Simulation summary

tetragonal In3PSb2 [I4/mmm, No. 139], under 3 GPa pressure by r2SCAN meta-GGA → change in volume -4.455 %
rhombohedral Hf2InSc2N5 [R-3m, No. 166], under 3 GPa pressure by DFT (PBE) → change in volume -2.018 %
hexagonal Ni2Ge [P63/mmc, No. 194], under 20 GPa pressure by DFT (PBE) → change in volume -8.651 %
trigonal W2TaTiN4 [P3m1, No. 156], under 1.5 GPa pressure by DFT (PBE) → change in volume -0.619 %
Co4C2AsCl [P-6m2], at 8 GPa by r2SCAN meta-GGA → change in volume -3.785 %
tetragonal WHfO5 [I4mm, No. 107], under 4 GPa pressure by r2SCAN meta-GGA → change in volume -2.868 %
Ta2O5 [I4/mmm], at 20 GPa by DFT (PBEsol) → change in volume -15.09 %
rhombohedral TiSc2PbO6 [R32, No. 155], under 9 GPa pressure by r2SCAN meta-GGA → change in volume -6.225 %
tetragonal WGeSi [I4mm, No. 107], under 6 GPa pressure by r2SCAN meta-GGA → change in volume -2.661 %
1T-PtSe2 [P-3m1], at 0.5 GPa by PBE+D3(BJ) → change in volume -0.815 %
rhombohedral TiBaO3 [R3m, No. 160], under 15 GPa pressure by DFT (PBE) → change in volume -10.29 %
trigonal In2PI [P3m1, No. 156], under 6 GPa pressure by PBE+D3(BJ) → change in volume -13.73 %